Simulation summary

Within transition-state theory on RPBE//r²SCAN+rVV10, the reaction O-Ge(OEt)3* + H2O → O-Ge(OH)(OEt)2* + EtOH (co-reactant's ligand exchange; following O-H* + Ge(OEt)4 → O-Ge(OEt)3* + EtOH; the grafted Ge is bonded to one O of the surface) on α-cristobalite SiO2(101) with 4.9 single silanols per nm² (1.63 nm² cell) (remark: r2SCAN+rVV10 missed its lab check on barriers; a higher saddle may lie on the way) is found to have a log10 reaction rate (s⁻¹ per free site, from the gas, 1 Torr, 100 °C) of -8.5, a log10 reaction rate (s⁻¹ per free site, from the gas, 1 Torr, 200 °C) of -6.6, a log10 reaction rate (s⁻¹ per free site, from the gas, 1 Torr, 300 °C) of -5.4, a log10 reaction rate (s⁻¹ per free site, from the gas, 1 Torr, 400 °C) of -4.5, a log10 k for the surface reaction of the adsorbed reactant (k in s⁻¹, 100 °C) of -2.2 and a log10 k for the surface reaction of the adsorbed reactant (k in s⁻¹, 200 °C) of 0.7.